Calculated properties

r2SCAN predicts that BiPd₄Te₃ in P6̄m2, hexagonal has a magnetic moment per atom of 0.00 μB per atom.

r2SCAN+rVV10 predicts that IrLa₃O₇ in Cmcm, orthorhombic has a magnetic moment per atom of 0.00 μB per atom.

r2SCAN predicts that Ga₆Li₁₁Sr₂ in R3̄m, rhombohedral has a magnetic moment per atom of 0.09 μB per atom.

r2SCAN+rVV10 gives ClF₅Sc₂ in Amm2, orthorhombic an E_f of -3.96 eV/atom.

r2SCAN+rVV10 gives CoI2 in R-3m a cell volume per atom of 30.6 Å^3/atom.

HSE06 predicts that HMn₂NaO₂ in Cc, monoclinic has a calculated band-gap energy of 3.38 eV.

r2SCAN+rVV10 predicts that PbRa₂S₅Sn₂ in P1̄, triclinic (remark: the crystal is unstable) has a ΔE_rxn for S(s) loss of 1.20 eV per S atom.

r2SCAN gives BaRh₄Sb₁₂ in Im3̄, cubic an E_f of -0.53 eV/atom.

r2SCAN+U predicts that FeLiO₄Pb₂ in C2, monoclinic has an E_f of -1.43 eV/atom.

r2SCAN+D4 predicts that As₂I₄O in P1̄, triclinic has a cell volume per atom of 36.5 Å^3/atom.

r2SCAN predicts that Be₂PRbS in P3m1, trigonal has a magnetic moment per atom of 0.00 μB per atom.

r2SCAN gives Al₂CuIr in Cmme, orthorhombic a magnetic moment per atom of 0.00 μB per atom.

PBE predicts that Cs₂F₁₂Mn₃Na in R3̄, rhombohedral has a cell volume per atom of 17.4 Å^3/atom.

r2SCAN gives BaCu₂P₄ in Cmce, orthorhombic an E_f of -0.55 eV/atom.

PBEsol predicts that NNbTa in Pmn2₁, orthorhombic has a crystallographic density D_x of 12.14 g cm⁻³ and an electronic density of states at the Fermi level N(E_F) of 0.44 per eV per atom.

r2SCAN+U gives Mn2ScSbO6 in R3 an E_f of -2.42 eV/atom.

r2SCAN gives BRu₅Si₃Y in P4/nmm, tetragonal (non-spin-polarized) an E_f of -0.56 eV/atom.

r2SCAN linear response, mean field gives Li₂NiO₄V in Cm, monoclinic a linear-response MFA antiferromagnetic transition temperature T_N of 380 K.

r2SCAN+rVV10 predicts that Cl₃PbRb in P4/mbm, tetragonal has a magnetic moment per atom of 0.00 μB per atom.

r2SCAN+D4 predicts that CNSeI in P21 has a magnetic moment per atom of 0.00 μB per atom.

PBE predicts that O₉Sc₂Y₄ in C2/m, monoclinic has a crystallographic density D_x of 4.98 g cm⁻³, a decomposition energy (negative if stable) of 44 meV/atom and an energy of cohesion of 7.07 eV/atom.

r2SCAN predicts that CO₃Ra in P6₃mc, hexagonal (substrate: Ti(0001)) has a misfit strain for the best simple lattice match to Ti(0001) of 6.4 %, an epitaxial strain on titanium (0001) at the optimal symmetry-conserving lattice match of 6.4 % and a smallest commensurate supercell area on Ti(0001) with at most 2% strain of 231 Å².

r2SCAN predicts that BCs₃LiS₄ in P1̄, triclinic has a calculated minimum vertical gap between the valence and conduction bands of 2.58 eV.

r2SCAN predicts that YNb2Si2 in I4/mmm has a magnetic moment per atom of 0.00 μB per atom.

r2SCAN+rVV10 gives C₂FeN₂ in P3̄1m, trigonal a calculated band-gap energy of 1.10 eV.

r2SCAN+rVV10 predicts that ClF₇Sn₂ in P4mm, tetragonal has a magnetic moment per atom of 0.00 μB per atom.

r2SCAN gives AuBe2N in P3m1 a cell volume per atom of 10.1 Å^3/atom.

PBE gives BTa₂ in Cmcm, orthorhombic a crystallographic density D_x of 15.04 g cm⁻³, an energy of cohesion of 8.06 eV/atom and an electronic density of states at the Fermi level N(E_F) of 0.48 per eV per atom. Experimentally, BTa2 (C16, tetragonal, I4/mcm) has a density of 15.18 g/cm³ (calculated from the unit cell).

r2SCAN+rVV10 predicts that Ag₂Ba₂Se₃ in R3̄m, rhombohedral has a magnetic moment per atom of 0.00 μB per atom.

r2SCAN+U gives Fe₂Mn₃O₁₂Ti₃ in P1, triclinic a magnetic moment per atom of 0.00 μB per atom.

r2SCAN gives FLiO₄V₄ in I4/mmm, tetragonal a cell volume per atom of 9.7 Å^3/atom.

r2SCAN predicts that Cs3Ag2CrTe3 in P4/nmm has a magnetic moment per atom of 0.00 μB per atom.